DFT results

GGA-PBEsol predicts that fcc Ir [Fm-3m, No. 225] (-1.5% uniaxial strain along [111]) has a calculated band gap of 0.00 eV. As measured, unstrained Ir (fcc, Fm-3m) has a band gap of 0 eV (a metal, no gap).
HSE gives tetragonal In6Ir [P4/mmm, No. 123] (-1.5% biaxial strain in the (110) plane) a calculated band gap of 0.00 eV.
r²SCAN gives half-Heusler SnPdHf (+2.4% biaxial strain in the (111) plane) a calculated band gap of 0.24 eV.
HSE gives tetra-auricupride (CuAu) (-1.6% uniaxial strain along [001]) a calculated band gap of 0.00 eV.
GGA-PBEsol predicts that orthorhombic NbTi3C3N [Amm2, No. 38] has a calculated band gap of 0.00 eV.
WC gives MoNiSi2 [P4/nmm] a calculated band gap of 0.00 eV.
HISS predicts that Cd2MnI6 [P-31m] has a calculated band gap of 3.48 eV.
GGA-PBEsol gives orthorhombic VZr2C3 [Immm, No. 71] (on the lattice of Zr2TiC3) a calculated band gap of 0.00 eV.